First-principles data

SrMg₂RhZn (space group P4/mmm) by r2SCAN => plasma frequency 4.62 eV, square root of the mean-square Fermi velocity 6.57 ×10⁵ m/s, ρ0 × λ 17.6 ×10⁻¹⁶ Ω m², plasma frequency along the direction where it is lowest 4.56 eV, highest plasma frequency ωp in any direction 4.64 eV, resistivity–mean free path product along the best axis 15.8 ×10⁻¹⁶ Ω m²
Zr₂NiIr₃Si₄ (space group P-4m2) by r2SCAN => absorption cross section per unit volume of a small sphere in water from 400 to 700 nm 15 μm²/μm³, absorption cross section per unit volume of a small sphere in water from 700 to 1350 nm 5.5 μm²/μm³
CmSb₃S₆ (space group P2₁/m), 121Sb Mössbauer spectrum by r2SCAN+rVV10 => mean isomer shift δ with respect to InSb -5.84 mm/s
C₁₂H₁₆OSi (space group P2₁) by r2SCAN+rVV10 => effective mass of electrons 7.30 m₀